2H-SnS<sub>2</sub> in P-3m1 (-0.5% equibiaxial strain in (0001)) was studied in PET-OMat-S+D3(BJ) (machine-learned potential), where its frequency of the lowest Γ-point optical mode (negative values denote imaginary frequencies) equals 201.9 cm⁻¹.